Task: estimate the r²SCAN+rVV10 result for monoclinic AuRbBrCl₂ in C2/m.
Answer: volume per atom 30 Å3/atom

Q: What does r²SCAN give for IrZnGe in P4/nmm?
A: The main component Vzz of the EFG tensor at Zn is -6.15 ×10²¹ V/m², the quadrupole asymmetry parameter for zinc is 0.00, the magnitude of e²qQ/h at the Zn site is 18.1 MHz, the highest-frequency Zn NQR line is 5.44 MHz, the main component Vzz of the EFG tensor at Ge is -10.8 ×10²¹ V/m² and the quadrupole asymmetry parameter for germanium is 0.00.